Computed values

According to HSE06 on r²SCAN+rVV10 geometries, a free-standing (11-20) film of 7 cation layers cut from hexagonal (P-3m1) La2O3 (indexed on a 3.9 × 3.9 × 6.1 Å cell, bare) (remark: not checked against measurements) has a γ_surf (mean of both faces) of 1.04 J/m², an energy with respect to the hexagonal (P-3m1) bulk polymorph of 384.3 meV per cation and a magnitude of the vacuum-level offset between the two faces of 0.01 eV.